{"formula": "Heusler MnIr₂Ga", "case": "substitutional Fe impurity at the Mn site (FeMn), 1 in 8", "xc": "r2SCAN", "electronic density of states near the Fermi level (within about 0.4 eV) [states/eV per atom]": 0.458, "spin polarization around the Fermi energy [%]": 82.05, "total spin magnetic moment of the cell [μB]": 33.78, "highest spin moment of any atom [μB]": 3.763}
{"formula": "MgW₂O₆", "sg": "No. 31", "xc": "vdW-DF-cx", "electronic density of states near the Fermi level (within about 0.4 eV) [states/eV per atom]": 0.332}